DFT results

| crystal | symmetry | system | method | remark | result |
|---|---|---|---|---|---|
| rutile (titania) | - | Cr$_\text{Ti}$, total magnetic moment 1 μB for q = +1 and 2 μB for q = 0 | DD-r2SCAN | depends on the cell's size | mass-weighted displacement ΔQ between the charge states (+1/0) 3.30 amu^½ Å; largest displacement of an atom between the charge states (+1/0) 0.14 Å |
| zinc blende SiGe | F$\bar{4}$3m | Zn$_\text{Si}$, ordered alloy, total magnetic moment 2 μB for q = 0 and 1 μB for q = -1 | HSE | the spin is unsure; depends on the cell's size | mass-weighted displacement ΔQ between the charge states (0/-1) 1.32 amu^½ Å; largest displacement of an atom between the charge states (0/-1) 0.06 Å |